First-principles data

| Formula | Case | Theory | Remark | QCC C_Q for Zn-67 [MHz] |
|---|---|---|---|---|
| low-density amorphous structure of InGaZnO₄ at 5.53 grams per cubic centimetre | Zn atom (bonded to 4 O; 2.87 Å from the defect) at interstitial H (charge -1; as H on metal; nearest metals Ga at 1.6 Å, In at 2.5 Å, In at 2.5 Å, Zn at 2.6 Å and Ga at 2.6 Å) | LAK on r2SCAN geometries | such values missed their lab check; a learned potential made the glass; usually not the lowest form at this charge; the sign means little, as η is near 1 | -22.7 |